ScCp3 adsorbed on Al/Sc-terminated Al3Sc(111) precovered with 10.3 Sc per nm², supercell area of 2.03 nm²
functional: rev-vdW-DF2
remark: an adsorbed state may be short-lived; it may split as it lands
longest carbon-hydrogen bond length in the adsorbate: 1.23 Å